Computed values

Q: What does HISS give for the Sn-Ta pair (SnHf–TaHf) in monoclinic hafnium dioxide (space group P2₁/c, No. 14) (spin magnetic moments of 1 and 2 μB in charge states -2 and -3, respectively) (remark: the pair isn't bound at some charges; such barriers missed their lab check, and real ones can be far lower)?
A: The classical barrier for electron capture at charge state -2 (configuration-coordinate diagram) is 0.09 eV and the Marcus barrier for conduction-band electron capture by the -2 charge state is 0.09 eV.

Q: What does HISS give for Ni replacing Ti (NiTi) in anatase (titania) (spin magnetic moments of 2 and 1 μB in charge states +2 and +1, respectively) (remark: the same atoms are lower as another defect; the host also self-traps holes; such barriers missed their lab check, and real ones can be far lower)?
A: The classical hole-capture energy barrier from the crossing of the configuration-coordinate curves, initial charge +1 is 0.01 eV and the Marcus barrier for valence-band hole capture by the +1 charge state is 0.01 eV.